Computed values

compound & symmetry & system & functional & remark & E$_a$ for diffusion at constant c$_v$ [eV] \\
\hline
pentatitanium trisilicide & #193 & vacancy-mediated Cd diffusion, on the Ti sublattice, in a pair with one Ti vacancy & optB86b-vdW on r²SCAN geometries & the same calculation in r2SCAN missed its lab check; an upper bound & 2.43 \\